Computed values

[ωB97X-D3(BJ)] gas-phase ligand-exchange reaction TaH3I2 + AlH3 → TaH4I + AlH2I: first reactant's reacting Ta–I bond length = 2.59 Å, first-reactant Mayer bond order for the Ta–I bond that undergoes reaction = 1.25, Hirshfeld charge q_Ta in reactant 1 = 0.38 e, Al–H bond length (reacting bond, second reactant) = 1.59 Å, Mayer bond order of the reacting Al-H bond in the second reactant = 0.95, Hirshfeld charge on Al in the second reactant = 0.49 e
[ωB97X-D3(BJ)] activated complex in the gas-phase protolytic reaction between Ta(CH3O)2I3 and CH3OH that yields Ta(CH3O)3I2 and HI, on the singlet potential energy surface: length of the breaking Ta–I bond = 3.94 Å, bond order (Mayer) of the Ta–I bond undergoing cleavage = 0.17, length of the breaking H–O bond = 1.08 Å, bond order (Mayer) of the H–O bond undergoing cleavage = 0.60, bond-forming Ta···O distance = 2.09 Å, MBO(Ta···O) for the bond being formed = 0.62